{"compound": "TaMo₃Se₄S₂Te₂", "space_group": "Cm, #8", "method": "PET-OMAD-S (machine-learned potential)", "remark": "doubtful: it includes the strain energy of another functional's geometry", "E_mix (ref. TaMo₃Se₆Te₂ and TaMo₃S₆Te₂, both Cm) [meV atom⁻¹]": 2.367}